Task: estimate the HSE06-D3(BJ)//r2SCAN+rVV10 result for the etch step Cl2(g) → 2 Cl (each on 1 Ge) (Cl2 breaking its Cl-Cl bond) on clean Ge(100) surface in the p(2×2) buckled-dimer reconstruction (surface unit cell of 1.28 nm²) (remark: not checked against measurements).
Answer: energy change from the separated reactants to the product -4.29 eV

Task: estimate the rev-vdW-DF2 result for an ordered monolayer of the alkyne C20H38 (R-C≡CH → RCC* + ½ H2, R = octadecyl) on Cu(111) (clean surface) (remark: this kind of calculation missed its lab check).
Answer: packing density with the lowest energy per molecule among 3.64, 4.55 and 5.21 3.64 molecules/nm²

Q: What does r2SCAN+rVV10 give for Lu-Ta co-doped m-ZrO₂ (P21/c), 6.25 cat% Lu and 6.25 cat% Ta (zero external stress, random alloy modelled by one Zr₂₈Lu₂Ta₂O₆₄ SQS) (remark: not checked against measurements)?
A: The min(a_pc, b_pc, c_pc) is 5.126 Å, the intermediate axis length of the pseudocubic unit cell is 5.231 Å and the longest edge of the pseudocubic cell is 5.285 Å.

Task: estimate the HSE06 (partly with r2SCAN force constants) + T-matrix and Boltzmann transport result for Y on Si's site in 3C-SiC (F-43m) (charge -1, no free-carrier scattering) (remark: the same calculation in r2SCAN missed its lab check on dopants that give free carriers; the defect's scattering is probably a little low; may not be converged in the phonon mesh; from a small supercell, whose images affect the defect strongly).
Answer: concentration of defects at which the phonon thermal conductivity at 300 K falls by 10% 1.5e+18 cm^-3 and concentration of defects at which the phonon thermal conductivity at 300 K falls by 50% 4.5e+19 cm^-3

Q: What does transition-state theory on rev-vdW-DF2//r2SCAN+rVV10 give for the reaction aniline → NHPh* + H* (by N-H scission, opening one of the surface's Si-N bonds) on F/NH-terminated amorphous Si₃N₄ (4.3 F nm⁻², 4.3 NH nm⁻²) (in-plane cell area 1.16 nm², pressure of the gas 10 Pa) (remark: this method missed its lab check on sticking probabilities; its edge-sharing tetrahedra may be unusually reactive; one patch of a glass that a learned potential made; the product can fall back, so it assumes a further step that takes 1 s; the slab has a lower form)?
A: The log10 of the site-normalised net rate (s⁻¹) at 150 °C, parallel reactions not considered is -5.1, the log10 of the site-normalised net rate (s⁻¹) at 250 °C, parallel reactions not considered is -4.6, the log10 of the site-normalised net rate (s⁻¹) at 350 °C, parallel reactions not considered is -5.7 and the log10 of the site-normalised net rate (s⁻¹) at 450 °C, parallel reactions not considered is -6.8.

Q: What does LAK on r2SCAN geometries give for an H on metal at an O vacancy holding one H (charge -1; with two electrons trapped on metals) in amorphous InGaZnO₄ quenched at 3 K/ps (remark: such values missed their lab check, which had only other elements; a learned potential made the glass; some sites may ionize in a larger cell; some sites include a lasting rearrangement of the glass; most sites are probably less stable than at charge +1)?
A: The size of the quadrupole coupling C_Q of ²H (mean over the 4 sites where it's bonded to 2 In) is 0.057 MHz and the size of the quadrupole coupling C_Q of ²H (mean over the 3 sites where it's bonded to 1 In and 1 Zn) is 0.057 MHz.

Task: estimate the harmonic transition-state theory on rev-vdW-DF2 result for the surface reaction between RhCl(PF₃)₂* and AlH₃* giving Rh(PF₃)₂* and AlH₃Cl* on rhodium (111) (remark: this method missed its lab check on barriers).
Answer: base-10 logarithm of the per-site forward rate constant in s⁻¹ at 200 °C and unit coverages 9.1, base-10 logarithm of the per-site forward rate constant in s⁻¹ at 300 °C and unit coverages 9.7, base-10 logarithm of the per-site forward rate constant in s⁻¹ at 400 °C and unit coverages 10.1 and log10(k_rev/s⁻¹) at 300 °C, per site at unit coverages 3.0

Q: What does r2SCAN+rVV10 give for 4-atom Pd cluster on the TiN(111) surface terminated with a monolayer of NH substituting for the next N layer (lowest-energy 3D or upright configuration) (remark: an idealized termination)?
A: The min. d(Pd–Pd), intracluster is 2.51 Å, the d_min to surface H is 2.14 Å, the overall charge state of the cluster from Bader charge analysis is 0.00 e, the μ_spin(cluster), Hirshfeld is 1.7 μB and the cluster–support adhesion energy, E_adh (gas-phase cluster fixed in the adsorbed geometry as reference, positive for binding) is 2.18 eV.

Task: estimate the r2SCAN+rVV10 result for TiO₂ (anatase, 8 f.u.) with 2 of the Ti sites occupied by Lu and 1 of the O sites vacant (relaxed to zero stress, lowest-energy configuration sampled) (remark: this method missed its lab check; the anatase cell is probably only metastable; the anatase cell is partly reconstructed; these methods wrongly put other TiO2 phases below rutile).
Answer: E_rel (rutile reference) -47.7 meV per formula unit

Q: What does DFT-PBEsol give for an individual Ag adatom on monolayer graphene (unreacted adsorbed state) (remark: the same calculation in r2SCAN+rVV10 missed its lab check)?
A: The binding energy relative to the free atom (positive = bound) is 0.10 eV.

Task: estimate the ωB97X-D3(BJ) result for the reactant complex (RC) for NbCl₅ + HN(CH₃)₂ → Nb(N(CH₃)₂)Cl₄ + HCl (protolysis, gas phase) (total electron spin 0).
Answer: r(Nb–Cl) of the scissile bond 2.33 Å, bond order (Mayer) of the Nb–Cl bond broken on going from reactants to products 1.08, r(H–N) of the scissile bond 1.02 Å, bond order (Mayer) of the H–N bond broken on going from reactants to products 0.94, Nb-N bond distance (bond that forms during the reaction) 2.38 Å and bond order (Mayer) of the Nb–N bond formed on going from reactants to products 0.40

Q: What does r2SCAN+rVV10//rev-vdW-DF2 give for cubic TiC (remark: not checked against measurements)?
A: The E_form is -1.02 eV atom⁻¹.
In the lab, TiC (Fm-3m) shows a formation enthalpy of -44.1 kcal/mol (298 K, composition TiC0.996, corrected with newer TiO2 formation heat, combustion calorimetry).

Task: estimate the transition-state theory on ωB97M-V//r2SCAN+rVV10 result for the reaction O-H* + benzaldehyde → O-(benzaldehyde·H)* on amorphous SiO₂ with 4.1 OH/nm² (in-plane cell area 1.45 nm², pressure of the gas 10 Pa) (remark: r2SCAN+rVV10 missed its lab check on sticking probabilities; one patch of a glass that a learned potential made; the product can fall back, so it assumes a further step that takes 1 s; the slab has a lower form).
Answer: log10 of the site-normalised net rate (s⁻¹) at 150 °C, parallel reactions not considered -6.1, log10 of the site-normalised net rate (s⁻¹) at 250 °C, parallel reactions not considered -6.8, log10 of the site-normalised net rate (s⁻¹) at 350 °C, parallel reactions not considered -8.1 and log10 of the site-normalised net rate (s⁻¹) at 450 °C, parallel reactions not considered -9.1

Task: estimate the rev-vdW-DF2 result for the reaction CH3OH* → CH3O* + H* on Al-terminated θ-CuAl2(001) (remark: not checked against measurements).
Answer: ΔE_r (each adsorbed species calculated separately) -0.92 eV

Q: What does DFT-r2SCAN give for O vacancy in the vicinity of the a-SiO₂/a-HfO₂ interface (0.3 Å into the amorphous HfO2 from interface 1, total charge 0, reaction: the O vacancy + H2 → 2 H on its cations) (remark: one path at one site in one model; the H2 is bound to the site; not checked against measurements)?
A: The activation energy of the reverse reaction is 1.37 eV.

Task: estimate the optB88-vdW//r2SCAN+rVV10 result for the reaction RuCpEt(CO)2 → Ru(C5H5)(CO)2* + Et* (RuCpEt(CO)2 = dicarbonyl(cyclopentadienyl)(ethyl)ruthenium) on bare Pt(111) (1.07 nm² cell) (remark: not checked against measurements; its electronic state is in doubt).
Answer: reaction energy with the products still adsorbed, referenced to the separated reactants -3.13 eV